DFT results

## PdSn on H-terminated diamond(001)
DFT (r2SCAN) results
interface energy: 1.18 J/m²

## Ga on an InGaAs2(110) substrate
DFT (r2SCAN) results
interface energy: 0.53 J/m²

## VRh on a Ge(111) substrate
DFT (r2SCAN) results
interface energy: 0.12 J/m²

## GdB2 on a GaN(0001) substrate
DFT (r2SCAN) results
interface energy: -0.18 J/m²

## MoAl5 on an InGaP2(001) substrate
DFT (r2SCAN) results
interface energy: 0.80 J/m²

## ScAg4 on F-terminated diamond(001)
DFT (r2SCAN) results
interface energy: -2.78 J/m²

## VRh on Si(111)
DFT (r2SCAN) results
interface energy: -0.51 J/m²

## ErSb on a GaN(0001) substrate
DFT (r2SCAN) results
interface energy: 0.59 J/m²

## MoP on an AlGaN2(000-1) substrate
DFT (r2SCAN) results
interface energy: 1.82 J/m²

## NbN on an AlGaN2(0001) substrate
DFT (r2SCAN) results
interface energy: 0.35 J/m²

## Nb6C5 on an InGaAs2(001) substrate
DFT (r2SCAN) results
interface energy: 1.41 J/m²

## Pt on a F-terminated diamond(001) substrate
DFT (r2SCAN) results
interface energy: -2.32 J/m²

## Co2Si on a Si(001) substrate, with Ge segregated at the interface
DFT (r2SCAN) results
interface energy: 0.76 J/m²

## Y3Au2 on an InP(001) substrate
DFT (r2SCAN) results
interface energy: -1.64 J/m²

## Co2Si on a Si(111) substrate
DFT (r2SCAN) results
interface energy: 0.08 J/m²

## TaN on a GaAs(001) substrate
DFT (r2SCAN) results
interface energy: 0.94 J/m²